With HSE06 hybrid DFT, we obtain for Ag3O4P in P-3m1 (ε_[11-20] = -0.5%, uniaxial) a mean transverse strain ε_trans of 0.227 %. Calculations on CrIr3Mn3V in P-6m2 (ε_[11-20] = -2%, uniaxial) with DFT (PBEsol) yield a mean transverse strain ε_trans of 0.549 %. Calculations on rhombohedral Bi2Se3 in R-3m (-1.5% uniaxial strain along [0001]) with r²SCAN+D3(BJ) yield a mean transverse strain ε_trans of 0.290 %. With HSE06 hybrid DFT, we obtain for ordered Mg0.5Hg0.5S in P3m1 (ε_[1-100] = +0.75%, uniaxial) a mean transverse strain ε_trans of -0.267 %. With HSE06 hybrid DFT, we obtain for Cd3MgSeTe3 in P3m1 (ε_[11-20] = -0.75%, uniaxial) a mean transverse strain ε_trans of 0.247 %. With r2SCAN meta-GGA, we obtain for PbSi5Sn2 in P-42m (ε_[001] = -1.5%, uniaxial) a mean transverse strain ε_trans of 0.462 %. With HSE06+D3, we obtain for CdI2-type S2Si (ε_[11-20] = +0.5%, uniaxial) a mean transverse strain ε_trans of -0.088 %. Calculations on LaRh2Zn3 in P6/mmm (ε_[1-100] = +2%, uniaxial) with r2SCAN meta-GGA yield a mean transverse strain ε_trans of -0.689 %. Calculations on LaPdSn in P-62m (+3% uniaxial strain along [11-20]) with r2SCAN meta-GGA yield a mean transverse strain ε_trans of -0.854 %. With r2SCAN meta-GGA, we obtain for CdGaZr4 in I422 (ε_[110] = -2%, uniaxial) a mean transverse strain ε_trans of 0.794 %. With HSE06 hybrid DFT, we obtain for ordered InP0.75As0.25 in P3m1 (ε_[0001] = +0.8%, uniaxial) a mean transverse strain ε_trans of -0.170 %. With HSE06 hybrid DFT, we obtain for AcScTeO6 in P312 (-1% uniaxial strain along [0001]) a mean transverse strain ε_trans of 0.246 %. Calculations on NiSn in P6_3/mmc (ε_[0001] = -1.5%, uniaxial) with r2SCAN meta-GGA yield a mean transverse strain ε_trans of 0.485 %. With HSE06 hybrid DFT, we obtain for AuIrS2 in R-3m (ε_[0001] = +2%, uniaxial) a mean transverse strain ε_trans of -0.717 %. With r2SCAN meta-GGA, we obtain for GaAl2B2Sb5 in R3m (-1.5% uniaxial strain along [0001]) a mean transverse strain ε_trans of 0.336 %. Calculations on Ga2Se6Zn3 in R3 (ε_[0001] = -1%, uniaxial) with r2SCAN meta-GGA yield a mean transverse strain ε_trans of 0.217 %. With HSE06 hybrid DFT, we obtain for Ba2LaO6Ru in R-3 (ε_[0001] = -1%, uniaxial) (remark: not the ground state) a mean transverse strain ε_trans of 0.332 %. Calculations on AsB5N2P2 in I-4m2 (ε_[001] = -2%, uniaxial) with HSE06 hybrid DFT yield a mean transverse strain ε_trans of 0.439 %. Calculations on LiNaRaSe4Sn in I-4 (ε_[001] = +3.6%, uniaxial) with r2SCAN meta-GGA yield a mean transverse strain ε_trans of -0.865 %. With r2SCAN meta-GGA, we obtain for Pd3W in I4/mmm (ε_[110] = +1%, uniaxial) a mean transverse strain ε_trans of -0.311 %. With DFT (PBEsol), we obtain for FeOPdTe in P4/nmm (ε_[110] = -1.5%, uniaxial) a mean transverse strain ε_trans of 0.441 %. With r2SCAN meta-GGA, we obtain for GaAlP2 in P3m1 (+2% uniaxial strain along [11-20]) a mean transverse strain ε_trans of -0.455 %. Calculations on wurtzite ZnSe in P63mc (+2% uniaxial strain along [1-100]) with r2SCAN meta-GGA yield a mean transverse strain ε_trans of -0.566 %. With r²SCAN+rVV10, we obtain for Bi2GeTe4 in R-3m (ε_[1-100] = -0.75%, uniaxial) a mean transverse strain ε_trans of 0.244 %. Calculations on As2In7Sb5 in R3m (ε_[11-20] = -1.5%, uniaxial) with DFT (PBEsol) yield a mean transverse strain ε_trans of 0.468 %. With r2SCAN meta-GGA, we obtain for Pt2CoAl3 in P4/mmm (-0.75% uniaxial strain along [110]) a mean transverse strain ε_trans of 0.280 %. With r2SCAN meta-GGA, we obtain for TaSi2C3 in P3m1 (+1% uniaxial strain along [0001]) a mean transverse strain ε_trans of -0.171 %. With r2SCAN meta-GGA, we obtain for AsIn3NSb in P3m1 (ε_[1-100] = -0.5%, uniaxial) a mean transverse strain ε_trans of 0.173 %. Calculations on InSiTe3 in P-31m (ε_[1-100] = -2.4%, uniaxial) with HSE06+D3 yield a mean transverse strain ε_trans of 0.541 %. With r2SCAN meta-GGA, we obtain for PdPt2Sb2 in R-3m (ε_[1-100] = -2%, uniaxial) a mean transverse strain ε_trans of 0.845 %. Calculations on wurtzite MgSe (ε_[11-20] = +1.5%, uniaxial) with r2SCAN meta-GGA yield a mean transverse strain ε_trans of -0.526 %. Calculations on MgZnS2 in P3m1 (+2% uniaxial strain along [1-100]) with r2SCAN meta-GGA yield a mean transverse strain ε_trans of -0.621 %.